Computed values

With HSE06+D3, we obtain for InS (R3m) a calculated band gap of 1.7 eV. Experimentally, InS (orthorhombic, Pnnm) has a band gap of 1.9 eV. With HSE06 hybrid DFT, we obtain for AcScO3 (R-3c) a calculated band gap of 5.8 eV. With r2SCAN meta-GGA, we obtain for Cs4GaAlBi4 (P2_1/m) a calculated band gap of 0.9 eV. With HSE06 hybrid DFT, we obtain for RbAuAl2Te4 (P-1) a calculated band gap of 2.4 eV.